Simulation summary

## Rb2CrCl5 (space group P4/mmm)
r²SCAN+U+rVV10 results
E_form: -1.9 eV/atom

## triclinic RbAgNb4P2S20 (space group P1, No. 1)
r²SCAN+rVV10 results
E_form: -0.8 eV/atom

## orthorhombic Ti12Al3Sb (space group Pmmm, No. 47)
r²SCAN results
E_form: -0.3 eV/atom

## La2RhGa4Sn2 (space group I4/mmm)
r²SCAN results
E_form: -0.7 eV/atom

## orthorhombic Sr2CuZnGa2 (space group Ibam, No. 72)
r²SCAN results
E_form: -0.3 eV/atom

## tetragonal CsNa2Cd2F7 (space group I4/mmm, No. 139)
r²SCAN results
E_form: -2.7 eV/atom

## tetragonal Y2NiAl8 (space group P4/mmm, No. 123)
r²SCAN results
E_form: -0.5 eV/atom

## monoclinic SnTaS4 (space group C2/m, No. 12)
r²SCAN+rVV10 results
E_form: -0.8 eV/atom

## orthorhombic Na2SrI4 (space group Imma, No. 74)
r²SCAN+rVV10 results
E_form: -1.6 eV/atom

## rhombohedral Zr2CBi (space group R3m, No. 160)
r²SCAN results
E_form: -0.7 eV/atom

## monoclinic Al(H2PO2)3 (space group C2/c, No. 15)
r²SCAN results
E_form: -1.5 eV/atom

## rhombohedral Cs4CdCl6 (space group R-3c, No. 167)
r²SCAN+rVV10 results
E_form: -2.1 eV/atom